Calculated properties

Hf [P63/mmc, No. 194], molybdenum impurity atoms dissolved / RPBE on r²SCAN geometries (remark: the same calculation in r2SCAN missed its lab check on differences between solutes) / equilibrium E_a for diffusion via vacancies, from the ground-state site 2.73 eV
Co at the Mo(110)/Ti(0001) coincidence interface, one solute atom per 1.05 nm², with Ti strained 1.4% and -0.6% to fit a 15:14 surface-cell match at 0.4° rotation / r2SCAN (remark: this method missed its lab check; an idealized interface, with no sites tried inside the Ti; the partner has distorted; the host has moments that may be an artifact) / change in Griffith work of interfacial separation per solute atom (Rice-Wang, negative if embrittling), solute on the molybdenum fracture surface 1.29 eV / work of separation with solute minus that without, per area (solute on the Mo side of the fracture) 0.20 J/m^2